First-principles data

## wurtzite gallium nitride (space group #186), complex of Ca incorporated on the Ga sublattice and Fe incorporated on the Ga sublattice, charge -1, spin 5/2, about Cs symmetry, nucleus: Ga with 4 N at 1.94 to 1.95 Å, 3.15 Å from the atom with the most spin, mean of 2 alike
HSE06 results
remark: the isotropic part lacks core polarization
isotropic ⁶⁹Ga hyperfine coupling a: 6.30 MHz
axial ⁶⁹Ga hyperfine coupling b (A∥ = a + 2b): 0.86 MHz

## ZB gallium arsenide, complex of Te incorporated on the As sublattice and a vacant Ga site, charge 0, spin 1, about C3v symmetry, nucleus: Ga with 4 As at 2.45 to 2.46 Å, 4.85 Å from the atom with the most spin, mean of 3 alike
r2SCAN on HSE06 geometries results
remark: the ground state is unsure; probably depends on the cell's size; the isotropic part lacks core polarization; in a test radical the isotropic part was over 25% off the all-electron value
isotropic ⁶⁹Ga hyperfine coupling a: -6.49 MHz
axial ⁶⁹Ga hyperfine coupling b (A∥ = a + 2b): 0.22 MHz

## beta-Ga2O3 (space group C2/m), Ag on Ga's site, charge +1, spin 1/2, on the Ga site with 6 O at a mean 2.00 Å, about C1 symmetry, nucleus: Ga with 6 O at 1.93 to 2.04 Å, 4.97 Å from the atom with the most spin
DD-PBE0 on HSE06 geometries results
remark: the isotropic part lacks core polarization
isotropic ⁶⁹Ga hyperfine coupling a: -21.4 MHz
axial ⁶⁹Ga hyperfine coupling b (A∥ = a + 2b): 0.58 MHz

## IGZO (InGaZnO4) (space group #10), Ir incorporated on the Ga sublattice, Ga and Zn ordered in rows, charge 0, spin 1, about Cs symmetry, nucleus: Ga with 5 O at 1.91 to 2.04 Å, 3.12 Å from the atom with the most spin
PBEsol on HSE06 geometries results
remark: the isotropic part lacks core polarization
isotropic ⁶⁹Ga hyperfine coupling a: -19.9 MHz
axial ⁶⁹Ga hyperfine coupling b (A∥ = a + 2b): 0.34 MHz

## cubic gallium phosphide, complex of O incorporated on the P sublattice and Te incorporated on the P sublattice, charge +1, spin 1/2, about C1 symmetry, nucleus: Ga with 3 P at 2.36 to 2.37 Å, with the most spin
r2SCAN on HSE06 geometries results
remark: this charge is never the stable one; the isotropic part lacks core polarization; in a test radical the isotropic part was over 25% off the all-electron value
isotropic ⁶⁹Ga hyperfine coupling a: 1614 MHz
axial ⁶⁹Ga hyperfine coupling b (A∥ = a + 2b): 81.8 MHz